{"formula": "MgZnSeTe", "sg": "Pmm2", "xc": "DFT (LDA)", "frequency of the lowest Γ-point optical mode (negative values denote imaginary frequencies) [cm-1]": 52.50}
{"formula": "HfSi4C5", "sg": "I-4m2", "xc": "DFT-PBE", "frequency of the lowest Γ-point optical mode (negative values denote imaginary frequencies) [cm-1]": 102.8}